Calculated properties

Calculations on gaseous MoO2(OiPr) (name: isopropoxodioxomolybdenum) with PBE0-D3(BJ)//ωB97X-D3(BJ) (remark: not checked against measurements) yield a vertical ionization energy of 8.75 eV, an adiabatic ionization energy of 8.39 eV, a vertical electron affinity of 1.45 eV, an adiabatic electron affinity of 1.66 eV and an anion vertical detachment energy of 1.79 eV.

Calculations on gaseous GaMe3(SMe2) (name: (dimethyl sulfide)trimethylgallium) with r²SCAN-D4//ωB97X-D3(BJ) (remark: not checked against measurements) yield a vertical ionization energy of 8.42 eV, an adiabatic ionization energy of 7.51 eV and an adiabatic electron affinity (the anion is in loosely held pieces) of 0.29 eV.

Calculations on gaseous TaHF3 (name: trifluorohydridotantalum) with r²SCAN-D4//ωB97X-D3(BJ) (remark: not checked against measurements) yield a vertical ionization energy of 8.47 eV, an adiabatic ionization energy of 7.60 eV, a vertical electron affinity of 0.42 eV, an adiabatic electron affinity of 1.01 eV and an anion vertical detachment energy of 1.82 eV.

Calculations on gaseous SnF2Cl (name: chlorodifluorotin) with CCSD(T)//ωB97X-D3(BJ) (remark: not checked against measurements) yield a vertical ionization energy of 10.50 eV, an adiabatic ionization energy of 9.49 eV, a vertical electron affinity of 3.49 eV, an adiabatic electron affinity of 4.16 eV and an anion vertical detachment energy of 4.68 eV.